DFT results

## oxygen interstitial near the heterointerface of an amorphous HfO₂ film on amorphous In₂O₃, interface 2, 2.9 Å into a-In₂O₃, charge +1: bonded to 1 Hf + 2 In, charge -2: bonded to 4 In
HISS results
remark: one site in one model; shallow levels aren't counted; a stable charge may be missing; the defect moves or rebonds away from this site; a charge may be bound only by the small cell
stable charge with the Fermi level at the VBM of amorphous In2O3: 1 e
stable charge with the Fermi level at the CBM of amorphous In2O3: -2 e